Simulation summary

With DD-RSH-CAM, we obtain for Li on Zr's site in HfZrO4 in P-1 (an ordered alloy) a distance between Li and its nearest neighbor O in the +1 charge state of 1.90 angstrom, an off-center displacement of Li (charge state +1) of 0.78 angstrom, a distance between Li and its nearest neighbor O in the 0 charge state of 1.90 angstrom, an off-center displacement of Li (charge state 0) of 0.62 angstrom, a distance between Li and its nearest neighbor O in the -1 charge state of 1.93 angstrom and an off-center displacement of Li (charge state -1) of 0.36 angstrom.

Calculations on Li at the Sr position (Li_Sr) in cubic STO with r2SCAN meta-GGA yield a distance between Li and its nearest neighbor O in the +1 charge state of 2.08 angstrom and an off-center displacement of Li (charge state +1) of 0.72 angstrom.